{"compound": "Hg₆TeS₅", "space_group": "P31m", "method": "DFT (PBEsol)", "remark": "doubtful", "ΔEf [eV atom⁻¹]": -0.16}
{"compound": "Zr₂Ru₃NiSi₂Ge", "space_group": "Amm2", "method": "PET-OMat-S (machine-learned potential)", "ΔEf [eV atom⁻¹]": -0.62}
{"compound": "ZrNbSn₂S₈", "space_group": "Pm", "method": "HSE06+D3(BJ)", "remark": "doubtful: it includes the strain energy of another functional's geometry", "ΔEf [eV atom⁻¹]": -0.97}
{"compound": "FeCo₄In₅", "space_group": "P4/mmm", "method": "DFT (r2SCAN)", "remark": "doubtful: it includes the strain energy of another functional's geometry", "ΔEf [eV atom⁻¹]": 0.21}
{"compound": "AlAs", "space_group": "Cmcm", "method": "RPA@r²SCAN", "remark": "doubtful: it includes the strain energy of another functional's geometry", "ΔEf [eV atom⁻¹]": -0.28, "lab value": "AlAs (F-43m): formation enthalpy -29 kcal/mol"}
{"compound": "PbAg₂C₂O₆", "space_group": "P3̄", "method": "DFT-LDA", "remark": "doubtful: it includes the strain energy of another functional's geometry", "ΔEf [eV atom⁻¹]": -1.13}
{"compound": "B3N2P", "space_group": "Fmm2", "method": "r²SCAN+D3(BJ)", "ΔEf [eV atom⁻¹]": -0.62}
{"compound": "Li₃NbSeTe₃", "space_group": "R3m", "method": "DFT (PBEsol)", "ΔEf [eV atom⁻¹]": -0.69}
{"compound": "Sr₁₂Ag₂MgIn", "space_group": "Cmmm", "method": "DFT (r2SCAN)", "ΔEf [eV atom⁻¹]": -0.12}
{"compound": "SnSbTe₃", "space_group": "R3̄", "method": "HSE06+D3(BJ)", "remark": "doubtful: it includes the strain energy of another functional's geometry", "ΔEf [eV atom⁻¹]": -0.08}
{"compound": "ordered MoSe₀.₅Te₀.₂₅S₁.₂₅", "space_group": "Cm", "method": "r²SCAN+rVV10", "ΔEf [eV atom⁻¹]": -0.74}
{"compound": "Hf4Mn2Ir4NiPtAl4", "space_group": "I-42m", "method": "DFT (r2SCAN)", "ΔEf [eV atom⁻¹]": -0.82}